Calculated properties

tetragonal intermetallic CuAl3 (P4/mmm, No. 123); PBEsol; electronic DOS in a window of about ±0.2 eV centered on the Fermi energy: 0.297 states/eV per atom
nickelous oxide, two-dimensional crystal, +2.4% uniaxial strain in its plane, at right angles to a shortest lattice vector; PBE+U (remark: doubtful); electron affinity: 2.62 eV
MnBi2Te4 (manganese bismuth telluride), two-dimensional crystal, +1.6% biaxial strain in its plane; PBEsol; average distance from each atom to its closest neighbor: 2.967 Å; vertical distance between the top and bottom atoms: 10.58 Å; minimum first-shell distance around Te: 2.893 Å; maximum distance from Te to its first-shell neighbors: 3.023 Å
monoclinic Mo4S2Se3Te3 (Pm, No. 6); PBE+D3(BJ); electronic DOS in a window of about ±0.4 eV centered on the Fermi energy: 0.367 states/eV per atom
InAlPSb (R3m), +2% biaxial strain in the (0001) plane; r2SCAN; wavenumber of the lowest-lying optical phonon at the Brillouin zone centre (negative if imaginary): 55.16 cm-1
tetragonal ScGeSbTe4 (I-4m2, No. 119); LDA; formation enthalpy: -0.39 eV/atom
trigonal intermetallic PtNi3Cu2Al4 (P3m1, No. 156); PW91 (remark: doubtful: it includes the strain energy of another functional's geometry); formation enthalpy: -0.45 eV/atom
tetragonal YGe2NbO8 (I-4, No. 82); PBE; wavenumber of the lowest-lying optical phonon at the Brillouin zone centre (negative if imaginary): 126.7 cm-1
trigonal W2Mo2SSe7 (P3m1, No. 156); optB88-vdW; calculated minimum vertical band gap: 0.772 eV
monoclinic LiYO2, -2.4% biaxial strain in the (001) plane; PBE; average electron effective mass: 0.49 m_e
orthorhombic CsCuO2 (cesium copper oxide) (Cmcm, No. 63), -0.75% biaxial strain in the (001) plane; PBEsol; total energy per atom referenced to zero strain: 0.658 meV per atom; direction-averaged in-plane stress σ_ip (positive for tension): -0.510 GPa
hexagonal intermetallic GdPdPb (P63/mmc, No. 194); PBE+U; formation enthalpy: -0.64 eV/atom
orthorhombic PbGe2Te3 (Immm, No. 71); r2SCAN; atomic volume: 29.4 Å³/atom
NiAs-type chromium monoantimonide, spins alternating (0001) planes; SCAN (remark: doubtful); electronic DOS in a window of about ±0.4 eV centered on the Fermi energy: 0.285 states/eV per atom
zinc monoxide, +3.6% shear strain between [0001] and [11-20]; PBE (remark: doubtful); low-frequency dielectric constant: 11.3 [experiment: unstrained ZnO (P63mc): static permittivity 8.75]
trigonal ScGe2SbTe5 (P3m1, No. 156), +1.2% biaxial strain in the (0001) plane; HSE06; calculated E_g: 0.62 eV
Ge2SSe, two-dimensional crystal; PBE; ionization potential (IP): 4.75 eV
Pt2Ir2GeSi3 (Pm); PBEsol; atomic volume: 14.8 Å³/atom
trigonal YScAlN3 (yttrium scandium aluminum nitride) (P3m1, No. 156); r2SCAN; elastic tensor component C33: 450.6 GPa; elastic tensor component C44: 127.2 GPa; Poisson's ratio (Voigt–Reuss–Hill average): 0.252; v_L (polycrystal): 8.652 km/s; transverse acoustic velocity v_T in polycrystalline form: 4.981 km/s; elastic Debye temperature θ_D: 731.3 K
orthorhombic Mo3ReS8 (molybdenum rhenium sulfide) (Pmm2, No. 25), -3% biaxial strain in the (010) plane; LDA; electronic DOS in a window of about ±0.4 eV centered on the Fermi energy: 0.223 states/eV per atom
stannite-type CuZn2GaS4, +1.5% uniaxial strain along [001], other dimensions held; r²SCANh; calculated E_g: 2.48 eV
orthorhombic NbSn3S8 (niobium tin sulfide) (Cmmm, No. 65), at 1.5 GPa; r2SCAN; atomic volume: 21.9 Å³/atom
HfZr3O8 (Amm2); PBEsol; calculated minimum vertical band gap: 4.224 eV
L12 PtNi3 (Pm-3m, No. 221), on the lattice of PtCu3; PBEsol; elastic Debye temperature θ_D: 375.2 K
ferroelectric lithium metatantalate (R3c, No. 161), +1.2% biaxial strain in the (0001) plane; PET-OMat-S (machine-learned potential); total energy per atom referenced to zero strain: 2.040 meV per atom; direction-averaged in-plane stress σ_ip (positive for tension): 2.476 GPa
hexagonal manganese monotelluride (P63/mmc, No. 194), +1% biaxial strain in the (0001) plane; r2SCAN; magnetization M: 0.00 μB per atom
Ba3Zr2TiO9 (P4/mmm); MACE-MPA-0 (machine-learned potential); bulk modulus B: 154 GPa
orthorhombic strontium hafnium oxide (Imma, No. 74); AM05; atomic volume: 13.6 Å³/atom
AlPt (P213), on the lattice of MgPt; r2SCAN (remark: doubtful); electronic DOS in a window of about ±0.2 eV centered on the Fermi energy: 0.203 states/eV per atom
trigonal intermetallic WMoAl10 (P312, No. 149), +2% biaxial strain in the (10-10) plane, other dimensions held; r2SCAN; calculated E_g: 0.00 eV
rhombohedral Zn2SnGeO6 (R3, No. 146); PBEsol; average electron effective mass: 0.20 m_e
trigonal Mo4Cr2CN5 (P3m1, No. 156), -1.2% biaxial strain in the (0001) plane; PBEsol; electronic DOS in a window of about ±0.4 eV centered on the Fermi energy: 0.528 states/eV per atom; total energy per atom referenced to zero strain: 6.009 meV per atom; direction-averaged in-plane stress σ_ip (positive for tension): -8.495 GPa